DFT results

Crystal, Space group, System, Method, Result
CeZr2GeO8, I-42m, -, DFT (r2SCAN), E_f -3.23 eV atom⁻¹
Ag5BiSe4, C2/m, -, DFT (r2SCAN), E_hull 68 meV/atom; cohesive energy per atom 2.81 eV atom⁻¹; D_calc 7.68 g/cm³; formation energy with SOC -0.112 eV atom⁻¹
Ti3MnRh2, P4/mmm, -, DFT (r2SCAN), volume per atom 14.1 Å³/atom
Ca2Ni6AlSi, R-3, -, DFT (r2SCAN), electric field gradient (EFG) V_zz at calcium nuclei -3.47 ×10²¹ V/m²; (V_xx − V_yy)/V_zz at the Ca site 0.00; absolute value of eQV_zz/h at the calcium nucleus 3.42 MHz; highest zero-field quadrupole resonance frequency of the Ca nuclei 0.733 MHz; electric field gradient (EFG) V_zz at nickel nuclei 3.24 ×10²¹ V/m²; (V_xx − V_yy)/V_zz at the Ni site 0.73
CsLaSn2Br8, P-1, -, r²SCAN+rVV10, minimum Sn–Br interatomic distance 2.67 Å; minimum La–Br interatomic distance 2.91 Å; minimum Cs–Br interatomic distance 3.48 Å
NH4Zn4(NH3)(PO4)3, P-1, -, DFT (r2SCAN), occupation n_3d per Zn atom 9.9; band center ε_3d − E_VBM of occupied Zn states -3.92 eV; occupation n_3p per P atom 1.1; band center ε_3p − E_VBM of occupied P states -4.97 eV; occupation n_2p per O atom 5.2; band center ε_2p − E_VBM of occupied O states -2.82 eV
Mg3Pd3Ga8, Immm, -, DFT (r2SCAN), reflectance at 450 nm 65 %; reflectance at 550 nm 64 %; reflectance at 633 nm 64 %; reflectance at 650 nm 64 %
MgNi2(PO4)2, C2/c, -, r²SCAN+U, electric field gradient (EFG) V_zz at magnesium nuclei 1.27 ×10²¹ V/m²; (V_xx − V_yy)/V_zz at the Mg site 0.33; absolute value of eQV_zz/h at the magnesium nucleus 6.10 MHz; highest zero-field quadrupole resonance frequency of the Mg nuclei 1.79 MHz
Sc4NiIn12, Im-3m, -, DFT (r2SCAN), minimum Ni–In interatomic distance 2.50 Å; shortest In–In distance 3.06 Å; minimum Sc–In interatomic distance 3.22 Å
Tl(NH3)2F, C2/c, -, r²SCAN+rVV10, volume per atom 10.4 Å³/atom
HfNbC, Pmn21, -, DFT (r2SCAN), absorptive part of the interband relative permittivity at 0.5 eV 32; absorptive part of the interband relative permittivity at 0.75 eV 29; absorptive part of the interband relative permittivity at 1 eV 26; absorptive part of the interband relative permittivity at 1.25 eV 22; absorptive part of the interband relative permittivity at 1.5 eV 20; absorptive part of the interband relative permittivity at 2 eV 16
Ac2NpN2Te2, C2/m, -, r²SCAN+rVV10, ⟨V_Bader⟩(Ac) 24.8 Å3; ⟨V_Bader⟩(Np) 20.0 Å3; ⟨V_Bader⟩(N) 16.2 Å3; ⟨V_Bader⟩(Te) 41.2 Å3
Y2Ir2In3, C2/m, Mössbauer hyperfine parameters of 193Ir, DFT (r2SCAN), Ir isomer shift relative to Ir metal 0.47 mm/s
CeCdPN, R-3m, -, r²SCAN + SOC, "bandgap (r2SCAN, SOC included) 0.61 eV"
Sn4SbAsTe2, P2/m, -, r²SCAN+rVV10, unscreened Drude plasma energy 6.12 eV; smallest principal Drude plasma energy ħω_p 5.69 eV; lowest plasmon frequency 15.25 eV; plasmonic quality factor −ε_1/ε_2 at 633 nm 0.66; solar absorptivity of the opaque material 27 %; daylight transmission at 10 nm thickness 12 %
FrUBr6, R-3m, -, r²SCAN+U, "DOS effective mass m_d* of the conduction band 7.4 m₀; conduction-band effective DOS at 300 K 5e+20 per cm³; energy offset of the next same-spin conduction band 0.01 eV; hole effective mass m_h* 2.6 m₀; m*_DOS,h 6.0 m₀; VB effective density of states at 300 K 3.6e+20 per cm³"